DFT results

[r2SCAN+U] MnTiGeO6 (P42nm): Mn root mean square displacement (1D RMSD) at 298 K = 0.050 Å, Ti root mean square displacement (1D RMSD) at 298 K = 0.060 Å, Ge root mean square displacement (1D RMSD) at 298 K = 0.054 Å, O root mean square displacement (1D RMSD) at 298 K = 0.066 Å
[r2SCAN+rVV10] Ge2Te3 (P-31m): Ge root mean square displacement (1D RMSD) at 298 K = 0.129 Å, Te root mean square displacement (1D RMSD) at 298 K = 0.124 Å
[r2SCAN+U] NaMnCl3 (R-3): Na root mean square displacement (1D RMSD) at 298 K = 0.154 Å, Mn root mean square displacement (1D RMSD) at 298 K = 0.127 Å, Cl root mean square displacement (1D RMSD) at 298 K = 0.140 Å
[r²SCAN] melilite-type Dy2Be2GeO7: Dy root mean square displacement (1D RMSD) at 298 K = 0.064 Å, Be root mean square displacement (1D RMSD) at 298 K = 0.070 Å, Ge root mean square displacement (1D RMSD) at 298 K = 0.056 Å, O root mean square displacement (1D RMSD) at 298 K = 0.074 Å